1. oxidation of the Ga–As bond in the GaAs cluster model GaCl$_2$(H$_2$O)-AsH$_2$ by H$_2$O$_2$ in aqueous solution, 3 extra explicit H2O, [etchant] = 1 M, multistep oxidation pathway: ωB97M-V/C-PCM//B3LYP-D4 (remark: this method missed its lab check; B3LYP-D4 and ωB97M-V disagree, so the saddle may be misplaced; probably too high, as this functional overestimates saddles with a long O-O bond; the metal has fewer neighbors than in many solids, so may react far more easily than its film; the metal may hold too few waters; ωB97M-V's barriers on metals are below measured ones) Δ‡G at 25 °C (greatest increase from the reactants or any preceding local minimum) 101.0 kJ/mol, base-10 logarithm of the per-bond Eyring rate in s⁻¹ at 25 °C and an etchant concentration of 1 mol L⁻¹ -4.9
2. interstitial H in non-crystalline In-Zn oxide of metal ratio In:Zn = 5:1, 174-atom model no. 2: HSE06 + transition-state theory with r2SCAN prefactors (remark: a learned potential made the glass; the activation energy is too high, to judge by measurements) E$_a$ of defect diffusion in charge state +1, 100–400 °C 1.05 eV, log₁₀(D₀ / cm² s⁻¹) for charge state +1, 100–400 °C -1.4